At the DFT-LDA level, the AgHg2InS4(0 1 0) surface (space group Cm) (6.2 Å thick) (remark: doubtful: it includes the strain energy of another functional's geometry) shows a surface energy of 0.49 J m⁻².
At the BEEF-vdW level, the V3Ru4Ni(1 0 0) surface (space group I4/mmm) (8.4 Å thick) (remark: doubtful: it includes the strain energy of another functional's geometry) shows a surface energy of 2.54 J m⁻².
According to PET-OMAD-S (machine-learned potential), the (100) surface of BaMgAg (space group I4/mmm) (7.1 Å film) has a surface energy of 0.51 J m⁻².
According to N12, the (10-10) surface of CoMoP2 (space group P63/mmc) (14.2 Å film) (remark: doubtful: it includes the strain energy of another functional's geometry) has a surface energy of 2.20 J m⁻².
According to HSE06 hybrid DFT, the Ba2CdB2O6(1 0 0) surface (space group C2/m) (8.5 Å thick) has a surface energy of 0.68 J m⁻².
At the HSE06 hybrid DFT level, the (311) surface of fcc Ir (space group Fm-3m) (3.5 Å film) (remark: doubtful: it includes the strain energy of another functional's geometry) shows a surface energy of 3.09 J m⁻².
According to PET-OMat-S (machine-learned potential), the CrRh8(1 0 0) surface (space group I4/mmm) (8.0 Å thick) has a surface energy of 2.41 J m⁻².
According to DFT (PBEsol), the PtAu5Cu6(0 0 1) surface (space group Immm) (11.8 Å thick) has a surface energy of 1.49 J m⁻².
At the DFT (PBEsol) level, the PuOsB4(0 1 0) surface (space group Cmmm) (4.7 Å thick) (remark: not the ground state) shows a surface energy of 3.00 J m⁻².
At the DFT-LDA level, the (100) surface of TiCo2Al (space group Imm2) (9.2 Å film) (remark: doubtful: it includes the strain energy of another functional's geometry) shows a surface energy of 2.80 J m⁻².
At the HSE12s level, the MgTiAu4(1 1 0) surface (space group P4/mmm) (9.6 Å thick) (remark: doubtful: it includes the strain energy of another functional's geometry) shows a surface energy of 1.09 J m⁻².
According to DFT-LDA, the (010) surface of Rb2Na3Br5 (space group C2/m) (4.5 Å film) (remark: doubtful: it includes the strain energy of another functional's geometry) has a surface energy of 0.26 J m⁻².
At the BLYP+D3 level, the BaAl2Te4(1 0 0) surface (space group P4/nbm) (8.4 Å thick) (remark: doubtful: it includes the strain energy of another functional's geometry) shows a surface energy of 0.36 J m⁻².
At the HISS level, the Li2PtF6(1 0 0) surface (space group P4_2/mnm) (4.6 Å thick) (remark: doubtful: it includes the strain energy of another functional's geometry) shows a surface energy of 1.22 J m⁻².
According to MACE-MPA-0 (machine-learned potential), the Fe4Ni5(0 1 0) surface (space group Immm) (4.4 Å thick) (remark: doubtful: a label or description may not fit the structure that was computed) has a surface energy of 2.49 J m⁻².
According to MACE-MPA-0 (machine-learned potential), the monoclinic wolframite-type CuWO4(0 1 0) surface (11.0 Å thick) (remark: not the ground state) has a surface energy of 0.85 J m⁻².
At the r²SCAN+rVV10 level, the SrPdF6(11-20) surface (space group R-3m) (7.3 Å thick) shows a surface energy of 0.36 J m⁻².
According to HSEsol+SOC, the ordered PbCdS1.5Te0.5(0 1 0) surface (space group Cm) (8.2 Å thick) (remark: doubtful: it includes the strain energy of another functional's geometry) has a surface energy of 0.25 J m⁻².
According to DFT (PBEsol), the Hf2Ta3Si4(1 0 0) surface (space group P2_1/c) (12.8 Å thick) has a surface energy of 2.18 J m⁻².
At the SOGGA level, the Ba2PbF6(0 0 1) surface (space group Immm) (12.8 Å thick) shows a surface energy of 0.45 J m⁻².
At the DFT (PBEsol) level, the LaY3S6(0 1 0) surface (space group P2_1/m) (6.0 Å thick) shows a surface energy of 0.92 J m⁻².
According to r²SCAN+SOC, the (110) surface of ScHfIr2 (space group P4/mmm) (8.8 Å film) (remark: doubtful: it includes the strain energy of another functional's geometry) has a surface energy of 1.96 J m⁻².
According to mBEEF, the ordered Mg0.25Cd0.75S0.25Te0.75(11-20) surface (space group P3m1) (4.5 Å thick) (remark: doubtful: it includes the strain energy of another functional's geometry) has a surface energy of 0.16 J m⁻².
According to PET-OMat-S (machine-learned potential), the B19 TiAu(1 0 0) surface (4.6 Å thick) has a surface energy of 1.40 J m⁻².